* Al₃Ga₃In₂P₈ in P3m1: DFT (PBEsol) volume 21.5 Å³ per atom
* Mn₄Nb₂GeSi in P4/mmm: BEEF-vdW volume 13.2 Å³ per atom